Calculated properties

Si(110) whose top-layer Si atoms each carry one F, etch step (*Si)SiF3 + Br(g) → *Si• + SiBrF3(g) (Br• breaking the last Si-Si back bond; once the site has reacted with 2 F2), 1.25 nm² supercell | HSE06-D3(BJ)//r2SCAN+rVV10 with a CCSD(T) cluster correction (remark: this method missed its lab check on barriers; a lower path may exist; semilocal DFT tends to lower or remove radicals' barriers) | activation barrier relative to the adsorbed state 0.81 eV | E_a,overall (largest rise from any state to a later one, incl. desorption) 0.81 eV
amorphous Si3N4 with 4.3 NH2 and 4.3 NH per nm², etch step (*N)2(*NH)SiF + HF(g) + H2O(g) → (*N)(*NH)SiF2 + *NH + H2O(g) (HF breaking the Si-N back bond (to *N), with H2O as the proton's relay), at the Si that starts bonded to F at 1.61, N at 1.70, N at 1.78 and N at 1.82 Å, whose 1.78 Å bond breaks, 1.16 nm² cell | HSE06-D3(BJ)//r2SCAN+rVV10 (remark: r2SCAN+rVV10 missed its lab check on barriers; a lower path may exist; its edge-sharing tetrahedra may be unusually reactive; one patch of a glass that a learned potential made; one site of one small amorphous model; the surface is metastable, as it has a lower form) | activation barrier relative to the adsorbed reactants 1.94 eV